Compound; System; Method; Remark; Nuclear quadrupole coupling constant C_Q of ⁷¹Ga [MHz]
low-density a-InGaZnO₄ (ρ = 4.75 g/cm³); "Ga atom (bonded to 4 O; 3.60 Å from the defect) at an O vacancy holding one H (charge -1; as H on metal; the missing O was bonded to 2 In and 1 Zn; nearest metals In at 2.1 Å, In at 2.1 Å, Zn at 2.2 Å, Zn at 2.7 Å and Zn at 3.6 Å)"; HSE06 on r²SCAN geometries; "such values missed their lab check; a learned potential made the glass; metals trap two of the electrons, and in HSE06 such forms are almost never as stable as charge +1"; 22.4